Calculated properties

Crystal & Symmetry & Case & Method & Remark & Result \\
\hline
SnAg$_{3}$Ge$_{3}$SiP$_{6}$(100) & Fmm2 & - & r2SCAN+rVV10 & - & surface energy 1.06 J/m2 \\
Cs2CdZnAu2Te4 & C222 & - & r2SCANh & - & theoretical band gap 2.54 eV \\
K2Na5F & P-3m1 & (01-13) surface & r2SCAN & - & surface energy 0.18 J/m2 \\
Cs2Tl8Al10HfGe9O40 & P-4 & - & HSE06 & - & static dielectric constant 11.9 \\
LiBeP & R3m & - & ensemble Monte Carlo (on r2SCAN's valleys corrected by HSE06) & - & fall of the electrons' velocity between the field of its maximum and twice that field 11 %; maximum drift velocity of electrons 1.57 10⁷ cm/s; field at which electrons reach 90% of their maximum velocity 150 kV/cm; electron mobility along the field by Monte Carlo 350 cm²/(V s); mean energy of electrons at 100 kV/cm 0.074 eV; mean velocity of electrons over their first 50 nm at 100 kV/cm 1.18 10⁷ cm/s \\
Tc$_{3}$Mo$_{3}$NaTe$_{3}$Se$_{5}$ & R3 & carriers: holes, per-atom: 0.1 & r2SCAN & - & logarithmic mean energy of the phonons that couple with 0.1 holes per atom in r2SCAN 7.8 meV \\
BeTiN2 & Pna21 & - & r2SCAN & - & volume 9.7 Å³/atom \\
ZrTlCsTe$_{3}$ & P2$_{1}$/c & - & r2SCAN & - & density 5.72 g/cm³; energy above competing phases -14 meV/atom; cohesive energy 3.57 eV/atom \\
Au$_{2}$Ag$_{3}$Rb(21-31) & P6/mmm & - & r2SCAN & - & surface energy 0.66 J/m2 \\
Ga$_{4}$MnZnS$_{8}$ & P-4 & - & HSE06 & without scattering by spins & lattice thermal conductivity along a at 300 K by the Boltzmann equation in HSE06 10.49 W/(m K); lattice thermal conductivity along b at 300 K by the Boltzmann equation in HSE06 10.49 W/(m K); lattice thermal conductivity along c at 300 K by the Boltzmann equation in HSE06 14.83 W/(m K); mean lattice thermal conductivity with one isotope of each element at 300 K by the Boltzmann equation in HSE06 12.19 W/(m K); lattice thermal conductivity in its best direction at 300 K by the Boltzmann equation in HSE06 14.83 W/(m K) \\
BiCs$_{3}$Te$_{3}$ & P2$_{1}$3 & temperature: 300 & Boltzmann equation in PET-MAD, on a structure that the potential relaxed and DFT didn't & - & mean lattice thermal conductivity at 300 K by the Boltzmann equation in a learned potential 0.15 W/(m K); lattice thermal conductivity in its best direction at 300 K by the Boltzmann equation in a learned potential 0.15 W/(m K); lattice thermal conductivity in its worst direction at 300 K by the Boltzmann equation in a learned potential 0.15 W/(m K); ratio of the best direction's lattice thermal conductivity to the worst's at 300 K by the Boltzmann equation in a learned potential 1.00; mean lattice thermal conductivity with one isotope of each element at 300 K by the Boltzmann equation in a learned potential 0.15 W/(m K); mean width of the phonons, as a share of their frequency, at 300 K by the Boltzmann equation in a learned potential 6.26 % \\
CaSnTe2 & P4/nmm & temperature: 300, bands: hse06, carriers: holes, doping: 19 & AMSET without the carriers' screening of phonons (r2SCAN's bands fitted to HSE06's, with spin-orbit coupling) & - & mobility of holes at 300 K by AMSET 322 cm²/(V s); mobility of holes at 300 K by AMSET along the second-best axis 481 cm²/(V s); share of polar phonons in the pure crystal's scattering of holes at 300 K 97 %; rate at which polar phonons scatter holes in the pure crystal at 300 K 53.3 per ps; mobility with 10¹⁹ holes per cm³ at 300 K by AMSET 307 cm²/(V s); conductivity with 10¹⁹ holes per cm³ at 300 K by AMSET 491 S/cm \\